gaseous WF3(NH2), name: amidotrifluorotungsten
functional: B2GP-PLYP-D3(BJ)//ωB97X-D3(BJ)
remark: not checked against measurements
adiabatic IE: 7.73 eV
vertical electron affinity: 1.03 eV
electron affinity E(optimized neutral) − E(optimized anion): 1.35 eV
first VDE of the corresponding monoanion: 1.75 eV

gaseous GeClI3, name: chlorotriiodogermane
functional: CCSD(T)//ωB97X-D3(BJ)
remark: not checked against measurements
adiabatic IE: 9.35 eV
electron affinity E(optimized neutral) − E(optimized anion): 2.48 eV